gas-phase reaction MoO2Br2 + Si(OH)(NH2)3 → MoO2(OSi(NH2)3)Br + HBr, second reactant: a molecular model of a silanol on nitride; surface modeled: silicon nitride by ωB97X-D3(BJ) → d(Mo-Br) for the reacting bond of reactant 1 2.38 Å, first-reactant Mayer bond order for the Mo–Br bond that undergoes reaction 1.03, atomic charge of Mo in the first reactant from Hirshfeld population analysis 0.83 e, reacting H-O bond distance in reactant 2 0.96 Å, second-reactant Mayer bond order for the H–O bond that undergoes reaction 0.94
intermediate in the gas-phase ligand metathesis MoBr$_4$ + Al(CH$_3$)$_2$Cl → MoBr$_3$Cl + Al(CH$_3$)$_2$Br, on the triplet surface, with both reactant-side and product-side bonds by ωB97X-D3(BJ) → d(Mo–Br) for the bond broken by the reaction 2.47 Å, MBO(Mo–Br) for the bond broken during the reaction 0.84, d(Al–Cl) for the bond broken by the reaction 2.24 Å, MBO(Al–Cl) for the bond broken during the reaction 0.69, Mo–Cl distance (bond formed in the reaction) 2.54 Å, Mo-Cl Mayer bond order (bond formed by the reaction) 0.55